{"formula": "CHCCHCHO(ads) on Pt(111)", "xc": "rev-vdW-DF2", "d_min(C–Pt), adsorbate C to surface Pt [Å]": 1.99, "d_min(O–Pt), adsorbate O to surface Pt [Å]": 2.12, "length of the longest C-H bond within the adsorbed species [Å]": 1.11, "longest intra-adsorbate C-C bond length [Å]": 1.46, "C–O bond distance in the adsorbate [Å]": 1.29}